DFT results

compound, case, theory, remark, formation energy of the final state from the neutral dangling bond and gas-phase H2O [eV]
"threefold-coordinated Ge with two Si and one Ge neighbours and an unpaired dangling bond, near SiO2 on relaxed Si0.25Ge0.75(001)", "0.9 Å into the Si0.25Ge0.75 from interface 1, total charge 0, reaction: Ge• + H2O → Ge-OH + H", r²SCAN+rVV10, "one path at one site in one model; the released atom ends up bonded, not free; the products have a lower arrangement; not checked against measurements", 0.13
silicon dangling bond with C_2O back-bonds near the interface of a SiO2 layer on 3C-SiC(001), "0.8 Å into the 3C-SiC from interface 1, total charge 0, reaction: Si• + H2O → Si-OH + H", DFT-HSE06, one path at one site in one model; the bonds that change differ from those named; the products have a lower arrangement; not checked against measurements, 1.66
threefold-coordinated Ge atom bonded to three Si atoms near the interface of strain-relaxed Si0.75Ge0.25(001) with SiO2, "0.5 Å into the Si0.75Ge0.25 from interface 2, total charge 0, reaction: Ge• + H2O → Ge-OH + H", HISS, "one path at one site in one model; the released atom ends up bonded, not free; the products have a lower arrangement; not checked against measurements", 1.31
•Si≡O_3 centre near the Si(001)/SiO2 interface (model 4), "3.3 Å into the amorphous SiO2 from interface 1, total charge 0, reaction: Si• + H2O → Si-OH + H", LC-ωPBE, "one path at one site in one model; the bonds that change differ from those named; only one step of a longer route, starting from an intermediate; not checked against measurements", -0.51